Relaxed structures from a DFT study of a Ga vacancy near the interface of SiO2 on the polar faces of GaN

They can include metastable forms and reference structures, such as a clean host or a free molecule. Learned potentials proposed many of the starting structures, and made any amorphous part.

A periodic cell (Ga78H6N75O73Si33, charge +3), relaxed in HSE06:
265
Lattice="11.4786 0 0 -0.4415 11.4701 0 0.483 -0.349 25.1699" pbc="T T T"
N 2.305 8.844 0.409
N 8.496 7.145 0.466
N 4.565 11.122 0.548
N 9.401 4.176 0.684
N 6.265 4.869 0.715
N 3.22 5.73 0.679
N 0.137 6.472 0.684
N 5.409 7.999 0.657
N 1.891 0.463 0.831
N 1.022 3.478 0.835
N 10.744 9.538 0.787
N 10.338 1.218 0.874
N 7.211 1.963 0.873
N 4.114 2.727 0.95
N 7.747 10.351 0.935
Ga 7.247 8.477 1.146
Ga 4.052 9.365 1.101
Ga 6.724 0.162 1.214
Ga 8.03 5.404 1.243
Ga 1.884 7.058 1.226
Ga 10.279 7.713 1.221
Ga 3.707 0.896 1.313
Ga 11.134 4.745 1.339
Ga 4.992 6.152 1.279
Ga 1.053 10.089 1.284
Ga 8.997 2.442 1.416
Ga 2.766 4.001 1.411
Ga 9.565 10.915 1.389
Ga 0.585 1.721 1.472
Ga 5.877 3.195 1.508
N 8.061 5.483 3.226
N 1.909 7.051 3.231
N 10.265 7.778 3.206
N 7.22 8.489 3.162
N 4.085 9.341 3.172
N 6.738 0.136 3.287
N 3.681 0.896 3.317
N 11.148 4.731 3.305
N 4.986 6.241 3.272
N 1.034 10.072 3.264
Ga 7.659 10.317 3.324
N 0.588 1.683 3.404
N 8.958 2.433 3.376
N 5.872 3.194 3.43
N 2.773 3.988 3.355
Ga 5.42 8.049 3.438
N 9.455 10.848 3.376
Ga 1.91 0.382 3.941
Ga 3.21 5.777 3.928
Ga 0.122 6.525 3.898
Ga 8.543 7.232 3.937
Ga 2.347 8.809 3.896
Ga 10.757 9.52 3.909
Ga 4.546 11.094 3.905
Ga 10.296 1.181 3.991
Ga 7.203 1.906 3.966
Ga 4.083 2.69 3.981
Ga 0.999 3.486 3.974
Ga 9.381 4.246 3.958
Ga 6.337 5 3.953
N 8.559 7.228 5.825
N 1.88 0.378 5.907
N 10.276 1.16 5.946
N 7.183 1.91 5.917
N 4.081 2.712 5.941
N 0.995 3.479 5.908
N 9.365 4.232 5.906
N 6.312 5.021 5.908
N 3.248 5.79 5.886
N 0.146 6.54 5.869
N 2.388 8.823 5.875
N 10.767 9.545 5.873
N 4.539 11.097 5.897
N 5.76 8.147 6.057
N 6.749 8.643 6.299
Ga 11.136 4.754 6.529
Ga 1.896 7.034 6.532
Ga 10.215 7.777 6.545
Ga 3.585 0.956 6.571
Ga 0.613 1.715 6.575
Ga 8.947 2.472 6.56
Ga 5.859 3.246 6.562
Ga 2.727 4 6.567
Ga 8.074 5.567 6.597
Ga 1.037 10.072 6.593
Ga 6.49 0.383 6.728
Ga 4.939 6.04 6.706
Ga 3.932 9.498 6.722
Ga 9.764 10.9 6.678
N 1.923 7.056 8.444
N 3.639 0.907 8.505
N 0.599 1.675 8.514
N 8.913 2.464 8.468
N 5.843 3.243 8.495
N 2.714 4.021 8.494
N 11.137 4.722 8.464
N 10.254 7.81 8.488
N 9.429 10.826 8.504
N 6.743 0.16 8.554
N 8.023 5.521 8.551
N 4.975 6.283 8.572
N 7.169 8.575 8.647
N 4.106 9.333 8.583
N 1.008 10.097 8.554
Ga 0.137 6.528 9.017
Ga 10.261 1.211 9.061
Ga 4.046 2.746 9.091
Ga 9.368 4.249 9.142
Ga 7.174 1.992 9.191
Ga 0.963 3.473 9.213
Ga 3.184 5.78 9.231
Ga 8.478 7.318 9.2
Ga 2.304 8.787 9.21
Ga 7.658 10.303 9.192
Ga 4.515 11.15 9.226
Ga 1.895 0.409 9.27
Ga 6.285 4.995 9.292
Ga 5.485 8.047 9.271
Ga 10.747 9.517 9.265
N 10.228 1.2 10.91
N 0.214 6.535 10.873
N 3.984 2.771 10.958
N 7.116 1.978 11.105
N 9.349 4.22 11.066
N 3.211 5.776 11.132
N 2.365 8.815 11.125
N 7.743 10.403 11.13
N 0.885 3.438 11.213
N 8.505 7.28 11.191
N 4.524 11.162 11.157
N 1.927 0.425 11.293
N 6.209 4.97 11.272
N 5.455 8.066 11.272
N 10.781 9.499 11.266
Ga 11.093 4.858 11.626
Ga 4.113 9.351 11.57
Ga 6.808 0.18 11.743
Ga 8.921 2.442 11.695
Ga 10.333 7.59 11.71
Ga 9.531 10.929 11.716
Ga 3.745 1.078 11.801
Ga 0.424 1.582 11.752
Ga 5.707 3.139 11.771
Ga 2.701 4.005 11.815
Ga 8.019 5.471 11.797
Ga 1.872 7.008 11.822
Ga 7.269 8.634 11.897
Ga 4.9 6.28 12.007
Ga 1.082 10.055 11.956
O 10.61 6.059 13.058
O 10.985 0.377 13.183
O 4.865 2.065 13.216
H 2.713 3.907 13.338
H 1.634 6.948 13.329
O 8.946 1.996 13.436
O 6.642 -0.15 13.467
O 8.19 5.282 13.57
O 7.401 8.96 13.679
O 1.491 9.803 13.679
O 4.773 6.391 13.811
Si 9.837 0.95 14.272
Si 9.6 5.582 14.269
Si 7.085 10.371 14.419
O 8.527 11.121 14.711
Si 4.951 2.441 14.838
O 6.052 3.646 14.879
O 3.122 8.074 14.923
O 10.165 4.256 14.96
Si 2.392 9.514 14.973
O 3.584 10.625 14.956
Si 3.904 6.678 15.15
O 3.498 2.923 15.336
O 2.799 5.483 15.322
O 9.609 6.836 15.281
O 10.583 1.694 15.482
O 5.428 1.206 15.738
O 0.981 3.498 15.704
O 6.13 10.265 15.73
Si 10.895 3.218 15.959
Si 2.484 4.028 15.953
O 7.358 5.859 16.029
Si 4.754 11.089 15.987
Si 6.768 4.332 16.174
O 1.539 9.635 16.318
Si 8.508 6.954 16.45
O 4.759 6.794 16.554
O 7.899 3.321 16.712
O 8.193 8.531 16.679
O 10.496 9.88 16.859
O 5.609 4.458 17.3
O 10.34 3.368 17.484
O 2.628 4.123 17.532
Si 0.487 9.617 17.515
Si 9.027 9.658 17.508
O 4.237 10.827 17.491
O 8.116 10.978 17.7
Si 5.256 5.943 17.866
O 9.104 6.467 17.87
Si 8.81 3.219 18.058
O 0.548 8.18 18.279
O 0.871 10.807 18.562
O 6.59 6.437 18.689
O 8.567 1.833 18.829
Si 2.741 4.878 18.933
O 4.058 5.826 18.937
Si 4.882 -0.16 19.02
Si 8.009 0.333 18.996
O 9.403 9.222 19.033
O 8.344 4.369 19.11
Si 8.118 5.973 19.058
O 6.421 0.286 19.157
O 1.451 5.813 19.216
O 3.989 1.167 19.302
Si 0.993 7.317 19.573
O 2.89 3.67 19.976
O 4.033 10.058 19.999
Si 1.183 -0.125 20.085
O 1.636 1.412 20.307
Si 3.111 2.113 20.286
O 2.262 8.056 20.251
Si 9.426 10.13 20.376
O 8.151 11.11 20.351
O 8.582 6.64 20.451
O 11.223 7.191 20.625
O 10.699 11.104 20.562
Si 2.871 9.392 20.911
O 1.694 10.484 21.067
Si 9.758 7.4 21.249
O 9.423 8.97 21.5
O 3.937 2.214 21.682
O 5.405 0.084 22.267
O 3.26 8.964 22.457
Si 4.839 1.491 22.771
O 9.684 6.771 22.782
O 5.761 8.944 23.381
O 4.951 4.494 23.48
O 11.078 4.574 23.526
O 2.336 5.019 23.53
O 1.133 7.636 23.494
O 6.041 2.243 23.579
O 9.748 2.226 23.613
O 8.39 4.464 23.644
O 6.978 6.547 23.618
O 1.136 1.191 23.725
Si 2.286 8.701 23.73
Ga 5.579 10.682 23.68
O 4.269 6.912 23.776
O 7.76 -0.285 23.946
O 3.732 0.974 23.928
Ga 6.626 3.999 23.908
Ga 0.778 5.885 23.868
Si 8.55 6.976 23.889
O 8.312 8.589 23.949
O 1.616 10.184 23.885
O 9.904 10.649 23.885
Ga 10.866 0.91 24.042
Si 9.807 3.769 24.025
Si 3.78 5.375 24.038
Si 5.737 7.534 24.026
Si 2.322 0.265 24.227
Si 8.455 10.138 24.278
H 11.204 9.29 24.939
H 7.672 1.631 25.018
H 1.513 3.079 24.982
H 4.693 2.401 25.104

A periodic cell (Ga78H6N75O73Si33, charge +2, net moment 1 μB), relaxed in HSE06:
265
Lattice="11.4786 0 0 -0.4415 11.4701 0 0.483 -0.349 25.1699" pbc="T T T"
N 2.303 8.855 0.448
N 8.466 7.197 0.487
N 4.595 11.121 0.604
N 9.383 4.189 0.724
N 3.22 5.746 0.729
N 0.119 6.487 0.73
N 5.403 8.011 0.667
N 6.245 4.884 0.761
N 10.712 9.57 0.84
N 7.726 10.371 0.842
N 1.887 0.467 0.867
N 10.313 1.198 0.923
N 7.198 1.935 0.914
N 1.009 3.478 0.873
N 4.107 2.733 0.981
Ga 8.01 5.436 1.24
Ga 10.254 7.739 1.226
Ga 7.201 8.554 1.21
Ga 4.072 9.356 1.182
Ga 3.718 0.891 1.337
Ga 1.878 7.073 1.263
Ga 1.036 10.095 1.313
Ga 6.755 0.12 1.357
Ga 8.978 2.44 1.443
Ga 2.762 4.008 1.444
Ga 11.123 4.749 1.367
Ga 4.995 6.207 1.352
Ga 0.563 1.71 1.505
Ga 5.876 3.189 1.528
Ga 9.459 10.899 1.479
N 7.19 8.537 3.165
N 4.103 9.319 3.218
N 6.757 0.11 3.349
N 3.679 0.893 3.334
N 11.139 4.735 3.336
N 8.049 5.51 3.265
N 4.989 6.268 3.321
N 1.89 7.054 3.266
N 10.238 7.785 3.25
N 1.03 10.069 3.291
N 0.574 1.681 3.437
N 8.948 2.449 3.41
N 2.766 3.992 3.388
N 9.409 10.841 3.431
N 5.871 3.185 3.452
Ga 8.475 7.291 3.824
Ga 5.452 8.065 3.8
Ga 7.627 10.275 3.849
Ga 3.215 5.787 3.948
Ga 0.107 6.533 3.901
Ga 2.363 8.817 3.926
Ga 10.753 9.545 3.932
Ga 4.54 11.085 3.94
Ga 1.911 0.382 3.959
Ga 10.278 1.172 4.022
Ga 7.192 1.889 4.006
Ga 4.078 2.682 3.998
Ga 0.993 3.482 3.999
Ga 9.367 4.258 3.962
Ga 6.309 4.992 3.966
N 1.892 0.379 5.917
N 0.979 3.477 5.936
N 9.32 4.317 5.925
N 6.295 4.974 5.921
N 3.272 5.821 5.907
N 0.054 6.566 5.889
N 8.202 7.558 5.877
N 5.827 8.153 5.869
N 2.443 8.82 5.9
N 10.775 9.559 5.894
N 7.536 9.908 5.889
N 4.544 11.085 5.911
N 10.229 1.115 5.979
N 7.181 1.824 5.951
N 4.071 2.692 5.952
N 7.187 8.54 6.098
Ga 8.918 2.462 6.54
Ga 11.125 4.75 6.536
Ga 1.895 7.056 6.511
Ga 6.726 0.04 6.586
Ga 3.642 0.896 6.559
Ga 0.579 1.662 6.565
Ga 5.854 3.169 6.557
Ga 2.755 4.009 6.557
Ga 7.973 5.553 6.622
Ga 5.052 6.264 6.603
Ga 10.217 7.861 6.564
Ga 4.202 9.333 6.598
Ga 1.062 10.079 6.582
Ga 9.424 10.746 6.565
N 1.905 7.048 8.428
N 6.79 0.063 8.521
N 3.651 0.883 8.503
N 0.593 1.654 8.513
N 8.91 2.466 8.458
N 5.852 3.211 8.497
N 2.723 4.018 8.49
N 11.126 4.72 8.468
N 5.027 6.317 8.539
N 10.177 7.81 8.493
N 4.206 9.282 8.544
N 1.026 10.074 8.549
N 9.387 10.762 8.492
N 8.007 5.571 8.559
Ga 10.248 1.163 9.008
Ga 0.124 6.525 9.001
Ga 7.17 1.921 9.135
Ga 4.046 2.721 9.065
Ga 9.36 4.243 9.129
Ga 2.364 8.782 9.146
Ga 1.906 0.391 9.238
Ga 0.967 3.458 9.184
Ga 3.215 5.789 9.175
Ga 10.752 9.534 9.235
Ga 7.659 10.257 9.241
Ga 4.548 11.118 9.151
Ga 6.255 4.971 9.262
Ga 8.418 7.353 9.268
Ga 5.592 8.049 9.271
N 10.226 1.169 10.875
N 3.983 2.754 10.94
N 0.208 6.528 10.856
N 7.119 1.939 11.069
N 9.344 4.208 11.053
N 3.227 5.769 11.087
N 2.387 8.801 11.08
N 4.534 11.144 11.113
N 0.885 3.428 11.194
N 8.498 7.274 11.22
N 10.793 9.481 11.249
N 7.744 10.351 11.16
N 1.928 0.407 11.274
N 6.21 4.946 11.252
N 5.492 8.052 11.271
Ga 4.131 9.338 11.517
Ga 11.095 4.844 11.602
Ga 6.796 0.157 11.729
Ga 0.425 1.568 11.704
Ga 8.92 2.411 11.651
Ga 5.713 3.107 11.734
Ga 10.347 7.586 11.704
Ga 9.546 10.908 11.703
Ga 3.747 1.051 11.752
Ga 2.708 3.997 11.779
Ga 8.011 5.439 11.789
Ga 1.889 7 11.773
Ga 1.105 10.035 11.921
Ga 4.904 6.256 11.981
Ga 7.266 8.611 11.967
O 10.614 6.048 13.044
O 10.969 0.355 13.167
O 4.879 2.048 13.197
H 2.722 3.942 13.306
H 1.654 6.939 13.282
O 8.943 1.992 13.406
O 6.186 11.276 13.452
O 8.19 5.285 13.563
O 7.404 8.936 13.74
O 1.504 9.78 13.651
O 4.786 6.368 13.79
Si 9.828 0.946 14.248
Si 9.604 5.577 14.255
Si 7.074 10.367 14.437
O 8.507 11.134 14.715
Si 4.952 2.432 14.814
O 6.059 3.633 14.869
O 3.15 8.066 14.894
O 10.163 4.252 14.952
Si 2.395 9.492 14.954
O 3.567 10.623 14.971
Si 3.919 6.664 15.128
O 3.499 2.922 15.308
O 2.805 5.48 15.311
O 9.616 6.83 15.269
O 10.585 1.691 15.453
O 5.415 1.203 15.733
O 0.983 3.497 15.693
O 6.117 10.273 15.746
Si 10.897 3.21 15.943
Si 2.489 4.023 15.937
O 7.371 5.839 16.02
Si 4.736 11.089 15.999
Si 6.776 4.314 16.163
O 1.53 9.573 16.296
Si 8.515 6.941 16.44
O 4.775 6.778 16.533
O 7.903 3.299 16.701
O 8.194 8.517 16.668
O 10.504 9.859 16.856
O 5.619 4.443 17.29
O 10.343 3.348 17.47
O 2.637 4.111 17.516
Si 0.496 9.587 17.51
Si 9.032 9.64 17.501
O 4.224 10.824 17.503
O 8.127 10.966 17.689
Si 5.268 5.931 17.851
O 9.115 6.453 17.858
Si 8.814 3.199 18.047
O 0.545 8.161 18.293
O 0.903 10.788 18.535
O 6.603 6.425 18.674
O 8.567 1.815 18.82
Si 2.754 4.861 18.923
O 4.067 5.815 18.918
Si 4.887 -0.181 19.038
Si 8.019 0.311 18.992
O 9.395 9.193 19.02
O 8.351 4.355 19.093
Si 8.131 5.961 19.051
O 6.432 0.252 19.152
O 1.464 5.794 19.207
O 4.013 1.155 19.321
Si 0.999 7.294 19.585
O 2.912 3.653 19.962
O 4.035 10.037 20.011
Si 1.198 -0.142 20.061
O 1.648 1.396 20.284
Si 3.124 2.098 20.298
O 2.268 8.037 20.252
O 8.163 11.085 20.341
O 8.596 6.622 20.441
Si 9.44 10.106 20.363
O 10.706 11.093 20.506
O 11.233 7.142 20.637
Si 2.871 9.371 20.931
O 1.69 10.464 21.054
Si 9.768 7.369 21.265
O 9.468 8.949 21.481
O 3.926 2.202 21.701
O 5.355 0.063 22.327
O 3.24 8.939 22.47
Si 4.82 1.486 22.81
O 9.66 6.751 22.794
O 5.73 8.958 23.407
O 4.932 4.491 23.522
O 1.126 7.644 23.536
O 6.03 2.245 23.596
O 11.062 4.591 23.57
O 2.328 5.025 23.586
O 6.968 6.56 23.637
O 9.768 2.23 23.652
O 8.37 4.435 23.677
Ga 5.61 10.702 23.742
O 7.794 -0.25 23.816
O 1.126 1.196 23.77
O 4.259 6.916 23.802
Si 2.29 8.702 23.77
O 9.924 10.649 23.85
Ga 0.77 5.894 23.918
Si 8.53 7.028 23.903
O 8.315 8.623 23.861
O 1.638 10.195 23.901
O 3.711 1.013 23.974
Ga 6.606 4 23.955
Ga 10.859 0.895 24.097
Si 9.795 3.77 24.062
Si 3.775 5.385 24.092
Si 5.727 7.55 24.059
Si 8.454 10.166 24.234
Si 2.316 0.275 24.27
H 1.504 3.073 25.02
H 11.145 9.349 24.994
H 7.656 1.56 25.058
H 4.675 2.409 25.135

A periodic cell (Ga78H6N75O73Si33, charge +1), relaxed in HSE06:
265
Lattice="11.4786 0 0 -0.4415 11.4701 0 0.483 -0.349 25.1699" pbc="T T T"
N 2.3 8.857 0.435
N 8.459 7.209 0.505
N 4.588 11.126 0.598
N 9.383 4.188 0.699
N 6.244 4.883 0.736
N 3.219 5.739 0.707
N 0.122 6.485 0.711
N 5.408 8.018 0.686
N 10.712 9.573 0.818
N 1.887 0.469 0.85
N 10.312 1.2 0.905
N 7.195 1.937 0.9
N 1.007 3.477 0.852
N 7.718 10.361 0.856
N 4.106 2.729 0.967
Ga 8.009 5.431 1.239
Ga 10.261 7.744 1.228
Ga 4.065 9.362 1.193
Ga 3.714 0.892 1.344
Ga 4.993 6.2 1.346
Ga 1.881 7.071 1.252
Ga 7.197 8.552 1.293
Ga 1.029 10.098 1.308
Ga 6.75 0.126 1.365
Ga 8.975 2.44 1.431
Ga 2.76 4.004 1.428
Ga 11.121 4.748 1.355
Ga 0.561 1.712 1.493
Ga 5.874 3.193 1.519
Ga 9.461 10.9 1.475
N 8.051 5.492 3.236
N 1.898 7.055 3.245
N 10.256 7.786 3.223
N 4.08 9.333 3.198
N 6.741 0.128 3.333
N 3.673 0.899 3.332
N 11.14 4.733 3.319
N 4.98 6.252 3.29
N 7.184 8.536 3.276
N 1.018 10.078 3.278
N 0.578 1.685 3.418
N 8.946 2.441 3.39
N 5.862 3.197 3.438
N 2.76 3.985 3.366
N 9.419 10.85 3.405
Ga 5.397 8.053 3.841
Ga 3.211 5.776 3.936
Ga 0.12 6.531 3.89
Ga 8.51 7.258 3.864
Ga 2.343 8.825 3.917
Ga 10.741 9.547 3.931
Ga 7.63 10.317 3.904
Ga 4.536 11.088 3.945
Ga 1.906 0.386 3.957
Ga 10.285 1.175 4.013
Ga 7.184 1.906 3.999
Ga 4.076 2.687 3.993
Ga 0.993 3.482 3.988
Ga 9.37 4.245 3.952
Ga 6.311 5.003 3.963
N 8.676 7.11 5.807
N 5.187 7.991 5.793
N 7.684 10.544 5.846
N 1.89 0.388 5.916
N 7.166 1.928 5.943
N 4.07 2.7 5.949
N 0.991 3.47 5.923
N 9.368 4.243 5.911
N 6.299 5.005 5.922
N 3.224 5.764 5.89
N 0.134 6.526 5.873
N 2.342 8.837 5.889
N 10.751 9.563 5.896
N 4.536 11.102 5.921
N 10.288 1.17 5.967
Ga 8.936 2.449 6.536
Ga 11.145 4.737 6.527
Ga 1.912 7.044 6.503
Ga 6.709 0.164 6.591
Ga 3.638 0.907 6.556
Ga 0.597 1.684 6.564
Ga 5.845 3.22 6.554
Ga 2.741 3.995 6.554
Ga 8.03 5.469 6.616
Ga 4.978 6.232 6.593
Ga 10.315 7.815 6.558
Ga 4.081 9.357 6.595
Ga 1.016 10.095 6.577
Ga 9.46 10.829 6.568
N 1.93 7.05 8.432
N 6.755 0.148 8.532
N 3.642 0.902 8.508
N 0.609 1.673 8.52
N 8.918 2.453 8.463
N 5.84 3.238 8.502
N 2.715 4.012 8.494
N 11.138 4.719 8.471
N 4.987 6.272 8.541
N 10.266 7.803 8.497
N 9.44 10.814 8.503
N 8.027 5.507 8.563
N 4.122 9.323 8.551
N 1.01 10.096 8.554
N 7.201 8.569 8.848
Ga 10.276 1.185 9.02
Ga 0.165 6.517 9.007
Ga 7.159 1.964 9.139
Ga 4.045 2.731 9.067
Ga 9.377 4.214 9.134
Ga 4.537 11.139 9.149
Ga 1.905 0.401 9.236
Ga 0.973 3.463 9.19
Ga 3.203 5.768 9.183
Ga 8.556 7.245 9.232
Ga 5.398 8.014 9.245
Ga 2.323 8.8 9.151
Ga 10.749 9.546 9.233
Ga 7.688 10.411 9.197
Ga 6.259 4.984 9.263
N 10.233 1.187 10.892
N 3.985 2.764 10.947
N 0.218 6.525 10.869
N 7.12 1.965 11.082
N 9.354 4.209 11.067
N 3.223 5.77 11.102
N 2.37 8.807 11.093
N 7.743 10.388 11.137
N 4.529 11.157 11.121
N 0.892 3.434 11.207
N 8.514 7.267 11.2
N 1.928 0.413 11.286
N 6.212 4.961 11.263
N 5.464 8.057 11.252
N 10.788 9.488 11.262
Ga 4.115 9.354 11.51
Ga 11.101 4.847 11.61
Ga 6.792 0.176 11.72
Ga 0.432 1.579 11.711
Ga 8.921 2.418 11.666
Ga 5.712 3.123 11.737
Ga 10.355 7.594 11.701
Ga 9.545 10.919 11.699
Ga 3.743 1.06 11.75
Ga 2.71 4.001 11.791
Ga 8.017 5.444 11.788
Ga 1.891 7.004 11.786
Ga 7.266 8.626 11.895
Ga 1.095 10.042 11.931
Ga 4.902 6.264 11.982
O 10.622 6.05 13.058
O 10.969 0.351 13.18
O 4.875 2.057 13.206
H 2.724 3.933 13.319
H 1.665 6.943 13.297
O 6.637 -0.161 13.45
O 8.944 1.993 13.423
O 8.192 5.292 13.568
O 7.399 8.951 13.679
O 1.491 9.774 13.665
O 4.785 6.378 13.797
Si 9.828 0.939 14.254
Si 9.607 5.578 14.258
Si 7.075 10.367 14.407
O 8.507 11.124 14.72
Si 4.953 2.426 14.818
O 6.056 3.63 14.884
O 3.145 8.064 14.921
O 10.159 4.251 14.963
Si 2.387 9.489 14.96
O 3.56 10.62 14.972
Si 3.919 6.663 15.133
O 3.502 2.912 15.327
O 2.808 5.475 15.314
O 9.616 6.825 15.283
O 10.58 1.685 15.466
O 5.419 1.194 15.735
O 0.981 3.49 15.695
O 6.116 10.253 15.717
Si 10.894 3.205 15.946
Si 2.488 4.018 15.938
O 7.368 5.833 16.034
Si 4.743 11.077 15.987
Si 6.775 4.308 16.175
O 1.524 9.573 16.306
Si 8.514 6.935 16.45
O 4.775 6.768 16.542
O 7.904 3.293 16.711
O 8.186 8.51 16.672
O 10.494 9.855 16.857
O 5.622 4.435 17.307
O 10.345 3.346 17.477
O 2.629 4.115 17.517
Si 0.485 9.584 17.513
Si 9.021 9.639 17.5
O 4.245 10.806 17.496
O 8.112 10.962 17.69
Si 5.267 5.924 17.862
O 9.111 6.452 17.87
Si 8.817 3.196 18.055
O 0.53 8.158 18.299
O 0.891 10.787 18.535
O 6.6 6.419 18.688
O 8.572 1.81 18.826
Si 2.747 4.86 18.926
O 4.063 5.81 18.925
Si 4.884 -0.186 19.03
Si 8.013 0.308 18.997
O 9.385 9.194 19.019
O 8.353 4.351 19.101
Si 8.131 5.958 19.065
O 6.426 0.262 19.157
O 1.458 5.793 19.209
O 3.998 1.147 19.292
Si 0.991 7.292 19.591
O 2.902 3.645 19.957
O 4.031 10.035 20.005
Si 1.192 -0.146 20.063
O 2.266 8.037 20.243
O 1.646 1.391 20.281
Si 3.123 2.089 20.286
O 8.156 11.079 20.343
Si 9.435 10.102 20.366
O 8.597 6.616 20.454
O 10.7 11.092 20.504
O 11.229 7.136 20.645
Si 2.871 9.367 20.932
O 1.687 10.457 21.047
Si 9.767 7.363 21.286
O 9.47 8.945 21.48
O 3.946 2.19 21.672
O 5.358 0.052 22.331
O 3.244 8.93 22.462
Si 4.826 1.481 22.8
O 9.657 6.757 22.814
O 5.73 8.962 23.414
O 4.935 4.497 23.49
O 11.064 4.594 23.544
O 1.129 7.645 23.517
O 6.031 2.247 23.578
O 9.78 2.233 23.618
O 8.37 4.424 23.646
O 2.336 5.04 23.553
O 1.123 1.186 23.745
O 6.973 6.565 23.652
O 7.788 -0.246 23.829
O 4.273 6.92 23.808
O 8.312 8.633 23.847
Si 2.294 8.7 23.771
Ga 5.603 10.704 23.764
O 9.909 10.651 23.847
Ga 6.607 4.005 23.948
Ga 0.774 5.894 23.912
Si 8.528 7.046 23.928
O 1.649 10.198 23.88
O 3.703 1.026 23.952
Si 9.797 3.77 24.041
Ga 10.855 0.895 24.092
Si 3.782 5.388 24.077
Si 5.737 7.56 24.08
Si 2.316 0.276 24.258
Si 8.444 10.166 24.251
H 7.65 1.559 25.045
H 1.499 3.071 25
H 11.144 9.351 24.973
H 4.674 2.398 25.122
